When Sr2CaBN3 (space group P4/mmm) is calculated with GGA-PBEsol, the atomic volume is 16.1 Å3/atom.
When Fe6Co5Ni (space group P-3m1) is calculated with EAM (force field), the atomic volume is 11.4 Å3/atom.
We ran HSE on TiSbP3 (space group Pm) and found that its atomic volume is 18.6 Å3/atom.
When PbSnCd2As2Sb2 (space group P1) is calculated with GGA-PBEsol, the atomic volume is 31.8 Å3/atom.
When Al3FeMn2 (space group P4/mmm) is calculated with GGA-PBEsol, the atomic volume is 12.1 Å3/atom.
When Ti3C2N (space group Immm) is calculated with SevenNet-0 (machine-learned potential), the atomic volume is 10.0 Å3/atom.
When IrSc6Te2 (space group P-62m) is calculated with BEEF-vdW, the atomic volume is 22.3 Å3/atom.
We ran r²SCAN on Ga3Al2AsP3Sb (space group C2) and found that its atomic volume is 22.4 Å3/atom.